DFT results

1. RhCaGeSi2 (I4mm, No. 107), (1 0 0) surface plane, t_film = 8.3 Å: r2SCAN specific surface energy 1.02 J m⁻²
2. NbSeI (F-43m, No. 216), (1 1 0) surface plane, t_film = 9.4 Å: HSE03+SOC (remark: doubtful: this k-mesh is coarse for a metal) EA 4.77 eV
3. GaBNP (C2/m, No. 12), 2D form, 1 monolayer: HISS+SOC calculated direct band gap 3.557 eV
4. Co3Si (P6_3/mmc, No. 194), Al dopant on a Si site, substitution level 1/6: PBEsol (remark: doubtful: the cells may be in different spin or electronic states, so their differences needn't come from the stated change) substitutional energy 1.09 eV
5. Cr4N (Fdd2, No. 43), (0 1 0) surface plane, t_film = 6.9 Å: LDA density of states N(E) averaged over approximately EF ± 0.2 eV 1.052 states/eV per atom
6. tantalum(IV) selenide (TaSe2) (P-6m2, No. 187), Ga dopant on a Ta site (site 1 of 3), with 25% gallium: r²SCAN+D3(BJ) a 3.454 Å, cell length c 25.77 Å, average nearest-neighbor distance at the 6-coordinate dopant site 2.549 Å, relative change in volume per atom 0.588 %
7. KGaH (C2/m): r2SCAN a 8.091 Å, unit cell dimension b 4.710 Å, cell length c 7.324 Å, ρ_calc 2.809 g/cm³, average distance between K and its 4 nearest neighbours 2.752 Å
8. Ga5PtSc3 (P-62m, No. 189), neutral Sc vacancy, 27-atom host supercell, chemical potentials taken from the elemental phases: r2SCAN formation energy E_f 3.36 eV